DFT results

crystal	system	functional	remark	Ru 3d5/2 BE (vs. EF, one-point calibration to experiment) [eV]	ΔBE(Ru 3d5/2) vs. the substrate peak [eV]
Ru(0001), with a quarter layer of O in hcp hollows (2×2)	surface Ru atom (bonded to 9 Ru, and to Br of the adsorbate; 1.2 Å below the adsorbate-free surface's top heavy atom) beside reacted Br2 (split into 2 × Br (on Ru)), coverage 0.99 per nm²	PBEsol ΔSCF on r²SCAN+rVV10 geometries	other products may be lower	279.60	-0.40